wurtzite GaN with Ca on 8.33% of the cation sites and Si on 8.33% of the cation sites, (0001) film at 0% biaxial strain, one quasi-random Ga40Ca4Si4N48 cell
functional: r2SCAN+rVV10
mean Born effective charge of Ga, ⊥ c: 2.65 e
mean Z*33 of Ga (3 ∥ c): 2.78 e
mean Born effective charge of Ca, ⊥ c: 2.16 e
mean Z*33 of Ca (3 ∥ c): 2.27 e
mean Born effective charge of Si, ⊥ c: 3.19 e
mean Z*33 of Si (3 ∥ c): 3.26 e